Computed values

| Crystal | Space group | Functional | Remark | Mixing energy relative to In4GaP3As2 and In4AlP3As2 in the Cm structure [meV per atom] |
|---|---|---|---|---|
| triclinic GaAlIn8P6As4 | P1, #1 | r²SCAN | doubtful: it includes the strain energy of another functional's geometry | 0.165 |